Computed values

isolated slab with 6 metal-atom layers built from bulk P21/c Hf₀.₅Zr₀.₅O₂ in the (100) orientation, Hf planes alternating with Zr planes, HF coverage: 2 per 27 Å² cell on each face by one-shot HSE06 on r2SCAN+rVV10 orbitals and geometries (remark: not checked against measurements) -> surface energy σ (mean of both faces, relative to the crystal and free HF at 0 K) -0.72 J m-2, E_rel w.r.t. monoclinic P21/c bulk and HF(g) at 0 K -205.3 meV per cation, adsorption energy per HF relative to the bare film (negative if favorable) -2.087 eV
a free-standing (010) film of 8 cation layers cut from polar orthorhombic (Pca21) HfO2, polar axis c, bare by r2SCAN+rVV10 (remark: not checked against measurements) -> surface energy σ (mean of both faces) 2.33 J m-2, ΔE vs. bulk monoclinic (P21/c) 523.3 meV per cation, bulk energy of the parent phase with respect to monoclinic P21/c bulk 44.8 meV per cation, size of the vacuum-level shift from one face to the other 0.00 eV
a free-standing (111) film of 5 cation layers cut from cubic (Fm-3m) ZrO2, at -3% biaxial strain, bare, held to its symmetry by one-shot HSE06 on r2SCAN+rVV10 orbitals and geometries (remark: not checked against measurements; keeps its phase only while its symmetry is held) -> surface energy σ (mean of both faces, relative to the equally strained crystal) 0.67 J m-2, excess energy over the strain-free bulk monoclinic polymorph (P21/c) 405.8 meV per cation